First-principles data

[r²SCAN ΔSCF] wurtzite GaN (P63mc), In on Ga's site next to Zn on Ga's site, charge -1, atom: Zn with 4 N at 2.00 to 2.02 Å, part of the defect (remark: such values missed their lab check, which had only other elements): Zn 2p XPS chemical shift vs. Zn on the Ga site (q = -1) = -0.01 eV, Zn 2p BE shift due to initial-state effects, relative to the Zn-on-Ga defect at q = -1 = 0.02 eV, final-state relaxation contribution to the Zn 2p BE shift (reference: Zn on the Ga sublattice at charge -1) = -0.03 eV
[r²SCAN+rVV10] LiF(100), ligand transfer F* + SiCl(CH3)3 → Cl* + SiF(CH3)3, which hands Cl to a top Li atom (originally bonded to 5 F), 1.18 nm² cell (remark: this method missed its lab check on barriers): energy barrier from the adsorbed state = 1.35 eV, transition-state energy relative to the separated reactants = 0.98 eV, reverse reaction barrier with the products still adsorbed = 0.53 eV
[r²SCAN-D4/SMD//B3LYP-D4] Si-N bond breaking by H2O (NH3-assisted, aqueous, Si3N4 cluster model Si(NH2)(OH)2-N(SiH3)2), 3 further explicit waters, etchant at 1 mol/L, associative path (remark: this method missed its lab check): ΔG of the product complex vs. separated reactants (25 °C) = -35.3 kJ mol⁻¹
[binary-encounter-Bethe (BEB) theory on G0W0 levels//ωB97X-D3(BJ)] gaseous AsHBr, name: bromohydridoarsenic (remark: not checked against measurements): total electron-impact ionization cross section at 10 eV = 0.135 Å², total electron-impact ionization cross section at 12 eV = 0.729 Å², total electron-impact ionization cross section at 15 eV = 2.41 Å², total electron-impact ionization cross section at 20 eV = 4.72 Å², total electron-impact ionization cross section at 30 eV = 7.46 Å², total electron-impact ionization cross section at 50 eV = 9.02 Å²
[rev-vdW-DF2] surface decomposition of CHNH2* to CNH2* + H* on the Al termination of Ni2Al3(10-11): transition-state C–H bond length for the bond being broken = 1.63 Å, transition-state imaginary-mode wavenumber with immobile slab atoms, sign dropped = 1144 cm^-1, Q_ads^TS (Bader, net) = -2.21 e, ZPE correction to E_a,fwd = -0.18 eV
[r²SCAN+rVV10] pristine anatase TiO2(001), etch step NF3(g) → 2 F (each on 1 Ti) + NF (on 1 O), with the surface's Ti-O and Ti-O parted (NF3 breaking its N-F bond), 1.28 nm² cell (remark: not checked against measurements; the surface is metastable, as it has a lower form): adsorption energy of the unreacted molecule (negative = exothermic) = -0.38 eV, reaction energy from the separated reactants to the product = -4.96 eV
[optB88-vdW on rev-vdW-DF2 geometries] pristine (10-10) surface of wurtzite ZnO, ordered monolayer of the sulfonic acid C6H6O3S (R-SO3H → RSO3* + H*, R = phenyl, H* on a surface anion) (remark: this kind of calculation missed its lab check): grafting density σ with minimum energy per molecule (σ = 2.39, 2.98 or 3.98) = 2.39 molecules/nm²
[r²SCAN with half a core hole] amorphous mixed oxide of indium, gallium and zinc in the atomic proportions 1:3:2, O atom (neighbours Ga at 1.84 Å (which has 4 O), Zn at 1.90 Å (3 O), Zn at 2.13 Å (4 O), In at 2.37 Å (6 O); 3.01 Å from the defect) at an O vacancy (charge +2; the missing O was bonded to 1 In, 1 Ga and 1 Zn; nearest metals Zn at 2.4 Å, In at 2.9 Å, Ga at 3.2 Å, Ga at 3.3 Å and Ga at 3.4 Å), 1 eV broadening, energy scale calibrated to ZnO's measured peak (remark: not checked against measurements; a learned potential made the glass): X-ray absorption cross-section σ at O K-edge peak 1 of 2 = 1.31 Mb, maximum cross-section σ_max of O K-edge absorption peak 2 of 2 = 0.44 Mb